Computed values

Formula	System	Method	Remark	Result
bare Au(111)	ordered monolayer of the carboxylic acid C11H5F17O2 (R-COOH → RCOO* + ½ H2, R = 1H,1H,2H,2H-perfluorodecyl)	rev-vdW-DF2	this kind of calculation missed its lab check; without the herringbone reconstruction	grafting density giving the lowest per-molecule energy (of 2.29, 2.75 and 3.43) 3.43 molecules/nm²
wurtzite ZnO, clean (10-10) surface	ordered monolayer of the phosphonic acid C6H2F5O3P (R-PO(OH)2 → RPO3H* + H*, R = pentafluorophenyl, H* on a surface anion)	BEEF-vdW on rev-vdW-DF2 geometries	this kind of calculation missed its lab check; at one density or more, protons moved, so the layer isn't quite the equation's product	grafting density giving the lowest per-molecule energy (of 2.39, 2.98 and 3.98) 2.39 molecules/nm²
clean Ag(111)	ordered monolayer of the thiol C7H8S (R-SH → RS* + ½ H2, R = benzyl)	rev-vdW-DF2	this kind of calculation missed its lab check; without the metal adatoms that real thiolates bind	grafting density giving the lowest per-molecule energy (of 3.47, 3.97 and 4.63) 4.63 molecules/nm²